Relaxed structures from a DFT study of H on N's site at the threading edge (a-type) dislocation in GaN (P63mc)

They can include metastable forms and reference structures, such as a clean host or a free molecule. Learned potentials proposed many of the starting structures, and made any amorphous part.

The defect in the dipole's cell (Ga340HN339, charge -1, net moment 1 μB), relaxed in r2SCAN:
680
Lattice="27.1075 0 -0.0001 1.6682 27.6389 -0.0003 0 0 10.3674" pbc="T T T"
Ga 19.445 0.14 0.001
Ga 22.793 0.163 -0.001
Ga 16.072 0.299 0.006
Ga 26.221 0.369 0
Ga 12.668 0.527 0.003
Ga 2.526 0.56 0.002
Ga 5.92 0.712 0.002
Ga 9.279 0.703 0.003
Ga 17.825 2.925 0
Ga 21.128 2.876 -0.001
Ga 0.722 3.104 -0.001
Ga 14.475 3.082 0.001
Ga 4.144 3.306 0
Ga 11.067 3.302 0.001
Ga 7.608 3.475 0.002
Ga 18.036 8.436 -0.001
Ga 21.156 8.382 -0.001
Ga 24.285 8.415 -0.001
Ga 27.392 8.535 0
Ga 14.952 8.57 0
Ga 3.319 8.743 -0.001
Ga 25.75 11.271 0
Ga 4.555 17.342 0
Ga 7.636 17.408 0
Ga 10.719 17.371 0
Ga 2.946 20.059 0
Ga 12.32 20.106 0.001
Ga 6.065 20.155 0.001
Ga 9.199 20.17 0.001
Ga 20.634 22.145 0.031
Ga 14.058 22.798 0
Ga 7.619 22.916 0
Ga 10.839 22.897 0.001
Ga 22.771 24.966 0.005
Ga 19.338 25.114 0.01
Ga 15.913 25.399 0.001
Ga 2.597 25.468 -0.001
Ga 5.945 25.604 0
Ga 9.254 25.643 0.001
Ga 12.562 25.573 0.001
N 18.034 8.445 1.949
N 21.157 8.387 1.949
N 24.287 8.421 1.949
N 27.396 8.548 1.948
N 14.946 8.586 1.948
N 3.325 8.765 1.939
N 11.928 8.798 1.938
N 6.151 9.168 1.891
N 9.11 9.19 1.888
N 19.64 11.204 1.94
N 22.699 11.182 1.939
N 16.611 11.343 1.942
N 25.743 11.287 1.941
N 1.64 11.49 1.939
N 13.618 11.546 1.94
N 4.576 11.795 1.925
N 10.685 11.824 1.924
N 7.629 11.93 1.919
N 21.177 13.952 1.923
N 24.188 14.023 1.931
N 18.179 14.095 1.932
N 27.179 14.224 1.937
N 15.198 14.307 1.938
N 3.044 14.482 1.935
N 12.221 14.526 1.935
N 6.089 14.635 1.933
N 9.174 14.648 1.933
N 22.655 16.747 1.919
N 19.729 16.825 1.922
N 25.622 16.94 1.925
N 16.77 17.064 1.93
N 1.495 17.196 1.937
N 13.773 17.258 1.938
N 4.544 17.355 1.94
N 7.633 17.417 1.941
N 10.722 17.383 1.941
N 23.92 19.607 1.917
N 18.498 19.779 1.931
N 26.949 19.898 1.932
N 15.42 19.983 1.938
N 2.933 20.064 1.943
N 12.325 20.111 1.946
N 6.06 20.156 1.946
N 9.198 20.172 1.947
N 25.016 22.51 1.93
N 28.264 22.707 1.947
N 19.451 0.127 1.972
N 22.799 0.141 1.97
N 16.065 0.285 1.971
N 26.224 0.334 1.964
N 2.526 0.527 1.964
N 12.663 0.5 1.968
N 5.919 0.691 1.971
N 9.275 0.684 1.972
N 17.826 2.91 1.966
N 21.13 2.864 1.964
N 24.448 2.916 1.964
N 0.724 3.074 1.964
N 14.471 3.062 1.967
N 4.144 3.273 1.969
N 11.063 3.273 1.971
N 7.606 3.466 1.984
N 19.52 5.624 1.959
N 22.766 5.619 1.958
N 16.262 5.709 1.961
N 26.039 5.695 1.96
N 2.262 5.859 1.964
N 12.952 5.876 1.965
N 5.684 6.131 1.975
N 9.539 6.153 1.976
N 20.605 22.309 1.951
N 17.302 22.604 1.953
N 4.39 22.841 1.952
N 14.061 22.788 1.955
N 7.617 22.906 1.954
N 10.838 22.888 1.955
N 22.806 24.953 1.982
N 19.31 25.136 1.976
N 26.31 25.236 1.962
N 2.6 25.436 1.959
N 15.901 25.375 1.964
N 5.944 25.582 1.961
N 9.251 25.627 1.963
N 12.556 25.555 1.963
H 21.216 19.278 2.068
Ga 19.469 1.98 2.594
Ga 22.789 1.996 2.592
Ga 16.118 2.123 2.595
Ga 26.171 2.167 2.594
Ga 12.727 2.336 2.598
Ga 2.472 2.36 2.596
Ga 5.904 2.545 2.6
Ga 9.307 2.539 2.6
Ga 21.139 4.707 2.593
Ga 17.872 4.754 2.593
Ga 24.415 4.759 2.592
Ga 0.634 4.905 2.594
Ga 14.568 4.897 2.594
Ga 4.029 5.104 2.599
Ga 11.186 5.108 2.599
Ga 7.606 5.326 2.638
Ga 16.441 7.549 2.594
Ga 19.577 7.465 2.594
Ga 22.731 7.46 2.593
Ga 25.884 7.534 2.594
Ga 1.895 7.68 2.595
Ga 13.346 7.699 2.595
Ga 4.923 7.89 2.596
Ga 10.337 7.91 2.595
Ga 21.163 10.223 2.592
Ga 18.085 10.284 2.593
Ga 24.25 10.257 2.593
Ga 15.049 10.43 2.592
Ga 27.309 10.387 2.593
Ga 3.212 10.602 2.59
Ga 12.054 10.639 2.589
Ga 6.134 10.959 2.589
Ga 9.135 10.976 2.588
Ga 19.64 13.031 2.588
Ga 22.698 13.006 2.589
Ga 25.739 13.119 2.589
Ga 16.628 13.185 2.587
Ga 1.634 13.33 2.589
Ga 13.643 13.391 2.588
Ga 4.605 13.606 2.591
Ga 10.669 13.635 2.591
Ga 7.636 13.727 2.591
Ga 21.167 15.753 2.577
Ga 24.194 15.838 2.58
Ga 18.176 15.926 2.577
Ga 27.185 16.058 2.588
Ga 15.215 16.155 2.586
Ga 3.062 16.309 2.59
Ga 12.218 16.354 2.59
Ga 6.103 16.453 2.592
Ga 9.172 16.466 2.592
Ga 22.573 18.499 2.638
Ga 19.786 18.6 2.634
Ga 25.552 18.754 2.574
Ga 16.879 18.912 2.572
Ga 1.439 19.029 2.586
Ga 13.839 19.095 2.587
Ga 4.521 19.184 2.59
Ga 7.635 19.245 2.591
Ga 10.749 19.213 2.591
Ga 18.915 21.615 2.557
Ga 26.729 21.72 2.587
Ga 15.642 21.812 2.585
Ga 2.812 21.892 2.587
Ga 12.428 21.944 2.589
Ga 6.02 21.988 2.589
Ga 9.225 22.005 2.59
Ga 20.968 24.062 2.584
Ga 24.634 24.312 2.589
Ga 17.546 24.419 2.586
Ga 28.062 24.527 2.588
Ga 14.191 24.618 2.589
Ga 4.305 24.672 2.589
Ga 7.608 24.742 2.591
Ga 10.89 24.725 2.591
Ga 22.78 26.839 2.591
Ga 19.392 26.967 2.592
Ga 26.221 27.066 2.59
Ga 15.988 27.204 2.594
Ga 2.53 27.265 2.592
Ga 5.921 27.422 2.593
Ga 12.605 27.395 2.594
Ga 9.265 27.471 2.594
Ga 7.637 8.448 2.717
Ga 23.751 21.324 2.692
N 16.449 7.544 4.54
N 19.58 7.465 4.542
N 22.731 7.461 4.541
N 25.878 7.533 4.539
N 1.879 7.672 4.534
N 13.366 7.686 4.535
N 4.891 7.866 4.524
N 10.374 7.883 4.523
N 7.64 8.158 4.51
N 21.163 10.213 4.534
N 24.255 10.245 4.534
N 18.081 10.269 4.534
N 15.042 10.409 4.534
N 27.318 10.369 4.533
N 3.225 10.581 4.529
N 12.046 10.617 4.529
N 6.15 10.915 4.507
N 9.122 10.934 4.505
N 19.634 13.014 4.526
N 22.704 12.992 4.526
N 25.756 13.097 4.527
N 16.613 13.158 4.528
N 1.657 13.303 4.529
N 13.625 13.363 4.53
N 4.624 13.58 4.523
N 10.654 13.609 4.523
N 7.638 13.704 4.519
N 21.169 15.743 4.502
N 24.212 15.819 4.51
N 18.165 15.902 4.512
N 27.211 16.027 4.526
N 15.195 16.122 4.53
N 3.082 16.286 4.529
N 12.201 16.33 4.53
N 6.112 16.436 4.529
N 9.166 16.449 4.529
N 22.604 18.53 4.54
N 19.789 18.63 4.545
N 25.606 18.723 4.5
N 16.831 18.873 4.512
N 1.466 19.01 4.529
N 13.813 19.074 4.533
N 4.532 19.172 4.535
N 7.635 19.236 4.536
N 10.739 19.201 4.536
N 23.629 21.361 4.527
N 18.796 21.59 4.515
N 26.723 21.717 4.54
N 15.616 21.804 4.544
N 2.814 21.894 4.543
N 12.419 21.943 4.545
N 6.02 21.991 4.544
N 9.222 22.007 4.545
N 19.468 2.009 4.56
N 22.796 2.025 4.558
N 16.116 2.155 4.559
N 26.175 2.203 4.554
N 2.474 2.395 4.559
N 12.723 2.371 4.562
N 5.904 2.57 4.569
N 9.303 2.564 4.57
N 21.141 4.723 4.552
N 17.874 4.771 4.553
N 24.416 4.778 4.551
N 0.63 4.931 4.552
N 14.573 4.918 4.554
N 4.026 5.132 4.561
N 11.189 5.134 4.563
N 7.605 5.337 4.595
N 20.999 24.142 4.564
N 24.643 24.338 4.556
N 17.539 24.462 4.556
N 28.062 24.549 4.552
N 14.185 24.64 4.554
N 4.306 24.692 4.551
N 10.886 24.74 4.553
N 7.607 24.758 4.552
N 22.788 26.875 4.568
N 19.392 27.009 4.563
N 26.227 27.107 4.555
N 15.981 27.244 4.559
N 2.533 27.3 4.555
N 5.923 27.449 4.558
N 12.599 27.422 4.56
N 9.263 27.493 4.56
Ga 24.039 19.619 5.144
Ga 19.445 0.146 5.186
Ga 22.794 0.166 5.183
Ga 16.069 0.306 5.188
Ga 26.22 0.368 5.184
Ga 12.667 0.527 5.187
Ga 2.526 0.559 5.185
Ga 5.92 0.711 5.186
Ga 9.28 0.702 5.186
Ga 17.824 2.927 5.184
Ga 21.128 2.878 5.183
Ga 24.447 2.938 5.182
Ga 0.722 3.104 5.183
Ga 14.474 3.084 5.184
Ga 4.144 3.305 5.184
Ga 11.067 3.302 5.184
Ga 7.608 3.474 5.186
Ga 19.521 5.629 5.182
Ga 22.764 5.626 5.181
Ga 16.268 5.715 5.18
Ga 26.034 5.706 5.179
Ga 2.255 5.871 5.176
Ga 12.962 5.883 5.175
Ga 5.687 6.156 5.172
Ga 9.54 6.18 5.172
Ga 18.036 8.436 5.183
Ga 21.156 8.382 5.183
Ga 24.286 8.414 5.183
Ga 27.392 8.535 5.183
Ga 14.952 8.57 5.183
Ga 3.319 8.743 5.183
Ga 11.939 8.775 5.182
Ga 6.185 9.113 5.162
Ga 9.083 9.134 5.16
Ga 19.635 11.192 5.182
Ga 22.7 11.171 5.183
Ga 16.603 11.325 5.181
Ga 25.752 11.269 5.182
Ga 1.653 11.467 5.181
Ga 13.611 11.523 5.18
Ga 4.598 11.767 5.177
Ga 10.668 11.796 5.177
Ga 7.632 11.905 5.175
Ga 21.173 13.946 5.182
Ga 24.2 14.005 5.18
Ga 18.165 14.079 5.178
Ga 27.199 14.197 5.18
Ga 15.184 14.283 5.179
Ga 3.065 14.459 5.181
Ga 12.207 14.504 5.181
Ga 6.1 14.619 5.181
Ga 9.17 14.633 5.181
Ga 22.662 16.721 5.17
Ga 19.719 16.805 5.17
Ga 25.643 16.914 5.177
Ga 16.758 17.043 5.178
Ga 1.514 17.175 5.18
Ga 13.763 17.239 5.181
Ga 4.555 17.343 5.183
Ga 7.636 17.408 5.183
Ga 10.718 17.371 5.184
Ga 18.398 19.793 5.165
Ga 26.979 19.885 5.175
Ga 15.401 19.971 5.181
Ga 2.945 20.058 5.181
Ga 12.321 20.106 5.184
Ga 6.065 20.154 5.183
Ga 9.2 20.17 5.184
Ga 24.983 22.513 5.16
Ga 17.301 22.629 5.187
Ga 28.256 22.717 5.174
Ga 14.067 22.797 5.183
Ga 4.389 22.853 5.182
Ga 7.619 22.915 5.184
Ga 10.843 22.896 5.184
Ga 22.774 24.977 5.191
Ga 19.327 25.147 5.202
Ga 26.297 25.271 5.184
Ga 15.912 25.401 5.187
Ga 2.595 25.466 5.183
Ga 5.945 25.603 5.184
Ga 9.255 25.643 5.185
Ga 12.563 25.572 5.185
Ga 20.531 22.31 5.256
Ga 21.242 19.661 5.373
N 26.224 0.334 7.147
N 2.526 0.528 7.148
N 17.825 2.913 7.15
N 21.131 2.865 7.148
N 24.448 2.916 7.148
N 0.724 3.074 7.147
N 19.52 5.624 7.143
N 22.766 5.618 7.142
N 16.262 5.71 7.145
N 26.039 5.694 7.144
N 2.263 5.858 7.147
N 12.951 5.877 7.149
N 18.034 8.443 7.133
N 21.157 8.386 7.133
N 24.288 8.418 7.132
N 27.398 8.543 7.131
N 14.944 8.584 7.132
N 3.326 8.762 7.123
N 11.927 8.798 7.122
N 6.151 9.167 7.075
N 9.11 9.189 7.072
N 19.639 11.199 7.123
N 22.7 11.177 7.123
N 16.607 11.337 7.125
N 25.749 11.276 7.124
N 1.644 11.485 7.123
N 13.617 11.544 7.123
N 4.577 11.793 7.108
N 10.684 11.823 7.107
N 7.629 11.929 7.103
N 21.176 13.945 7.112
N 24.204 13.996 7.114
N 18.168 14.079 7.116
N 27.188 14.211 7.119
N 15.194 14.302 7.121
N 3.048 14.479 7.119
N 12.219 14.524 7.119
N 6.091 14.634 7.117
N 9.174 14.647 7.117
N 22.692 16.658 7.079
N 19.706 16.762 7.085
N 25.646 16.918 7.113
N 16.76 17.06 7.119
N 1.508 17.192 7.121
N 13.764 17.256 7.122
N 4.549 17.355 7.123
N 7.634 17.417 7.124
N 10.719 17.383 7.124
N 24.088 19.565 7.054
N 18.377 19.796 7.089
N 27.005 19.897 7.118
N 15.378 19.984 7.121
N 2.956 20.066 7.124
N 12.309 20.113 7.128
N 6.066 20.158 7.129
N 9.195 20.173 7.13
N 20.441 22.436 7.113
N 25.044 22.513 7.106
N 17.265 22.618 7.132
N 28.279 22.712 7.126
N 4.395 22.844 7.134
N 14.047 22.793 7.135
N 7.617 22.908 7.137
N 10.833 22.891 7.138
N 26.31 25.235 7.147
N 2.602 25.438 7.142
N 15.894 25.383 7.147
N 5.944 25.583 7.145
N 9.25 25.628 7.146
N 12.553 25.558 7.146
N 19.451 0.132 7.156
N 22.799 0.143 7.154
N 16.057 0.298 7.154
N 12.66 0.504 7.152
N 5.918 0.692 7.154
N 9.274 0.686 7.155
N 14.468 3.066 7.15
N 4.144 3.273 7.152
N 11.062 3.275 7.154
N 7.606 3.467 7.167
N 5.684 6.131 7.159
N 9.538 6.154 7.159
N 22.802 24.955 7.168
N 19.291 25.176 7.165
N 21.262 19.505 7.281
Ga 22.709 18.433 7.728
Ga 19.698 18.572 7.721
Ga 19.47 1.984 7.778
Ga 22.79 1.997 7.776
Ga 16.114 2.131 7.78
Ga 26.171 2.167 7.777
Ga 12.726 2.339 7.782
Ga 2.472 2.361 7.78
Ga 5.904 2.546 7.784
Ga 9.306 2.541 7.784
Ga 21.14 4.708 7.777
Ga 17.872 4.755 7.777
Ga 24.415 4.759 7.776
Ga 0.634 4.905 7.777
Ga 14.567 4.9 7.778
Ga 4.03 5.103 7.783
Ga 11.185 5.109 7.783
Ga 7.605 5.326 7.821
Ga 16.44 7.549 7.778
Ga 19.577 7.465 7.777
Ga 22.731 7.459 7.777
Ga 25.884 7.532 7.778
Ga 1.897 7.678 7.779
Ga 13.345 7.699 7.779
Ga 4.924 7.889 7.779
Ga 10.337 7.91 7.778
Ga 21.162 10.221 7.776
Ga 18.084 10.281 7.776
Ga 24.251 10.254 7.777
Ga 15.046 10.427 7.776
Ga 27.313 10.381 7.777
Ga 3.215 10.599 7.774
Ga 12.053 10.638 7.773
Ga 6.135 10.957 7.773
Ga 9.135 10.975 7.772
Ga 19.638 13.027 7.772
Ga 22.7 13.001 7.772
Ga 25.75 13.103 7.774
Ga 16.621 13.175 7.773
Ga 1.641 13.322 7.773
Ga 13.64 13.389 7.772
Ga 4.608 13.604 7.775
Ga 10.668 13.633 7.775
Ga 7.637 13.726 7.775
Ga 21.169 15.756 7.77
Ga 24.222 15.803 7.777
Ga 18.162 15.907 7.773
Ga 27.206 16.042 7.771
Ga 15.205 16.149 7.77
Ga 3.071 16.305 7.774
Ga 12.213 16.351 7.775
Ga 6.107 16.451 7.776
Ga 9.171 16.465 7.776
Ga 25.632 18.73 7.783
Ga 16.83 18.913 7.776
Ga 1.476 19.026 7.773
Ga 13.815 19.093 7.774
Ga 4.534 19.183 7.775
Ga 7.636 19.244 7.775
Ga 10.741 19.212 7.775
Ga 18.849 21.6 7.766
Ga 26.757 21.719 7.769
Ga 15.619 21.812 7.768
Ga 2.821 21.893 7.77
Ga 12.42 21.945 7.772
Ga 6.023 21.989 7.772
Ga 9.223 22.006 7.773
Ga 20.947 24.105 7.803
Ga 24.633 24.302 7.778
Ga 17.54 24.426 7.771
Ga 28.064 24.528 7.771
Ga 14.187 24.621 7.773
Ga 4.307 24.674 7.772
Ga 7.608 24.743 7.774
Ga 10.888 24.726 7.774
Ga 22.781 26.842 7.776
Ga 19.382 26.99 7.785
Ga 26.221 27.066 7.774
Ga 15.985 27.209 7.779
Ga 2.531 27.266 7.776
Ga 5.921 27.423 7.776
Ga 12.603 27.397 7.777
Ga 9.264 27.472 7.778
Ga 7.637 8.447 7.901
Ga 23.86 21.245 7.854
Ga 21.258 19.922 9.541
N 22.638 18.523 9.65
N 19.76 18.613 9.648
N 19.468 2.007 9.744
N 22.796 2.024 9.742
N 16.117 2.151 9.744
N 26.175 2.203 9.738
N 2.474 2.396 9.743
N 12.723 2.371 9.746
N 21.141 4.723 9.736
N 17.874 4.77 9.737
N 24.416 4.778 9.735
N 0.63 4.931 9.735
N 14.574 4.917 9.738
N 4.026 5.132 9.745
N 11.19 5.134 9.746
N 16.449 7.544 9.724
N 19.58 7.464 9.726
N 22.731 7.46 9.725
N 25.878 7.533 9.723
N 1.879 7.673 9.718
N 13.366 7.686 9.719
N 4.891 7.866 9.708
N 10.374 7.883 9.707
N 7.64 8.158 9.694
N 21.163 10.213 9.718
N 24.255 10.246 9.718
N 18.081 10.269 9.719
N 15.043 10.409 9.718
N 27.317 10.37 9.718
N 3.224 10.581 9.713
N 12.046 10.616 9.713
N 6.15 10.915 9.691
N 9.122 10.934 9.689
N 19.635 13.014 9.709
N 22.703 12.992 9.709
N 25.753 13.099 9.714
N 16.615 13.159 9.714
N 1.657 13.303 9.714
N 13.625 13.363 9.715
N 4.624 13.58 9.707
N 10.654 13.609 9.707
N 7.637 13.704 9.703
N 21.169 15.752 9.699
N 24.198 15.825 9.71
N 18.176 15.904 9.71
N 27.211 16.025 9.71
N 15.195 16.12 9.713
N 3.082 16.286 9.714
N 12.201 16.33 9.715
N 6.111 16.436 9.713
N 9.166 16.449 9.713
N 25.602 18.727 9.717
N 16.831 18.877 9.72
N 1.469 19.01 9.717
N 13.811 19.073 9.72
N 4.533 19.172 9.72
N 7.635 19.236 9.721
N 10.737 19.2 9.722
N 23.716 21.338 9.67
N 18.743 21.584 9.72
N 26.749 21.723 9.723
N 15.593 21.808 9.727
N 2.822 21.895 9.726
N 12.411 21.944 9.729
N 6.022 21.991 9.728
N 9.22 22.007 9.729
N 24.649 24.336 9.742
N 17.534 24.46 9.74
N 14.182 24.642 9.738
N 28.067 24.552 9.735
N 4.307 24.693 9.735
N 10.885 24.741 9.737
N 7.607 24.758 9.736
N 26.228 27.107 9.739
N 15.981 27.245 9.743
N 2.534 27.302 9.738
N 5.923 27.449 9.742
N 12.598 27.424 9.744
N 9.263 27.494 9.744
N 5.904 2.57 9.753
N 9.303 2.565 9.754
N 7.605 5.338 9.779
N 21.007 24.111 9.771
N 22.789 26.871 9.752
N 19.394 26.998 9.754
Ga 6.185 9.113 10.346
Ga 9.083 9.134 10.344
Ga 19.732 16.852 10.344
Ga 25.005 22.51 10.339
Ga 24.447 2.938 10.366
Ga 19.521 5.628 10.366
Ga 22.764 5.625 10.365
Ga 16.268 5.715 10.364
Ga 26.034 5.706 10.363
Ga 2.255 5.872 10.36
Ga 12.962 5.883 10.36
Ga 5.687 6.156 10.356
Ga 9.54 6.18 10.356
Ga 11.939 8.775 10.366
Ga 19.636 11.193 10.365
Ga 22.699 11.173 10.366
Ga 16.604 11.326 10.366
Ga 1.652 11.467 10.366
Ga 13.611 11.522 10.364
Ga 4.598 11.767 10.361
Ga 10.669 11.796 10.361
Ga 7.632 11.905 10.359
Ga 21.173 13.952 10.358
Ga 24.195 14.011 10.364
Ga 18.17 14.084 10.361
Ga 27.198 14.197 10.365
Ga 15.185 14.283 10.363
Ga 3.064 14.459 10.365
Ga 12.207 14.503 10.365
Ga 6.1 14.619 10.365
Ga 9.17 14.633 10.365
Ga 22.645 16.769 10.352
Ga 25.64 16.913 10.358
Ga 16.761 17.044 10.356
Ga 1.512 17.175 10.364
Ga 13.765 17.239 10.365
Ga 23.996 19.608 10.353
Ga 18.444 19.774 10.351
Ga 26.977 19.892 10.356
Ga 15.403 19.976 10.362
Ga 17.287 22.622 10.364
Ga 28.269 22.721 10.361
Ga 4.393 22.854 10.366
Ga 26.299 25.271 10.365
